Simulation summary

AlIn$_{6}$P$_{5}$Sb$_{2}$ [R3m]
functional: DFT-PBEsol
modulus of rigidity (Hill average): 26.63 GPa
E$_{Hill}$: 69.40 GPa
stiffness matrix element C11: 97.04 GPa
stiffness matrix element C12: 42.18 GPa
stiffness matrix element C13: 34.55 GPa

SrSnO$_{3}$ (strontium stannate) [Imma], substitutional potassium impurity at the strontium site ($\mathrm{K_{Sr}}$), 1-in-6 replacement
functional: DFT-HSE06
calculated max. energy gap near E$_{F}$: 3.282 eV
calculated energy gap between occupied and unoccupied states: 0.000 eV
measured: undoped SrSnO3 (Pnma): band gap = 3.93 eV

AlCuLu [P31m], neutral antisite aluminum on the copper sublattice ($\mathrm{Al_{Cu}}$) (6-fold site), supercell of 27 atoms
functional: DFT-PBEsol
electronic DOS in a window of about ±0.4 eV centered on the Fermi energy: 0.432 states/eV per atom

Ge$_{3}$Ti$_{5}$ [Fmmm]
functional: DFT-HSE06
electronic DOS in a window of about ±0.4 eV centered on the Fermi energy: 0.750 states/eV per atom

Co$_{2}$Fe$_{2}$Ni [R3m], (11-20) face, 6.2 Å thin film
functional: DFT-r2SCAN
average nearest-neighbor distance ⟨d$_{NN}$⟩: 2.350 angstrom
height difference between the highest and lowest nuclei in the film: 5.291 angstrom
closest atom–atom distance: 2.269 angstrom

Zr4IrPt [P4/mcc], (101) surface, 8.4 Å film
functional: optB88-vdW
remark: doubtful: it includes the strain energy of another functional's geometry
surface formation energy: 2.01 J/m2

NbRb$_{2}$Se$_{8}$TaTl$_{4}$ [P-42m]
functional: RS-DDH
calculated bandgap: 2.99 eV

Ag$_{3}$Ga$_{2}$Sr [C2/m]
functional: DFT-PBEsol
calculated bandgap: 0.00 eV

C49-titanium disilicide, neutral missing silicon atom ($\mathrm{V_{Si}}$) (8-fold site), supercell of 30 atoms
functional: AM05
electronic DOS in a window of about ±0.4 eV centered on the Fermi energy: 0.335 states/eV per atom

AsSSi [P-1]
functional: r2SCAN+D3(BJ)
m$_{h}$* (harmonic average over directions): 1.250 m_e

Ca$_{2}$O$_{4}$Zr [Pbam], substitutional hydrogen impurity at the oxygen site ($\mathrm{H_{O}}$) (5-fold site), 1-in-16 replacement
functional: BEEF-vdW
substitution energy E$_{sub}$: 6.10 eV

AgPd$_{4}$ [C2/m]
functional: r2SCAN-L
electronic DOS in a window of about ±0.4 eV centered on the Fermi energy: 1.431 states/eV per atom

In3Ga5P8 [Cm], neutral In-on-Ga antisite (site 5 of 5), 48-atom cell, from the pure elements
functional: r2SCAN+SOC
remark: doubtful: it includes the strain energy of another functional's geometry
formation enthalpy: 0.23 eV

Pb$_{5}$Se$_{2}$Te$_{3}$ [C2/m], substitutional lithium impurity at the lead site ($\mathrm{Li_{Pb}}$) (next to 6 Se), 1-in-15 replacement
functional: DFT-r2SCAN
substitution energy E$_{sub}$: -0.25 eV

Li, (0001) film, about 15 Å thick, with Mn for the outermost Li
functional: DFT-PBEsol
average nearest-neighbor distance ⟨d$_{NN}$⟩: 2.865 angstrom
thickness between the outermost atoms: 11.76 angstrom
distance from a substituted site to the nearest host atom in the film: 2.787 angstrom

AsGa$_{2}$Sb [Cm]
functional: DFT-r2SCAN
cell volume per atom: 25.7 Å³/atom